We ran HSE06+D3 on monoclinic Cd$_4$I$_5$Br$_3$ (space group Pm, monoclinic) and found that its enthalpy of mixing ΔH$_{mix}$ from the R$\bar{3}$m end members CdBr$_2$ and CdI$_2$ is 6.048 meV atom⁻¹.